## a-InGaZnO₄ (cooling rate 3 K/ps), O atom (bonded to 2 Ga and 2 Zn; 2.34 Å from the defect) at an O vacancy (charge 0; the missing O was bonded to 1 Ga and 2 Zn; nearest metals Ga at 1.4 Å, Zn at 1.8 Å, Zn at 1.9 Å, Ga at 2.9 Å and Ga at 3.0 Å)
r2SCAN meta-GGA results
remark: such values missed their lab check; a learned potential made the glass; the sign means little, as η is near 1
C_Q(¹⁷O): 3.18 MHz
EFG asymmetry parameter η: 0.91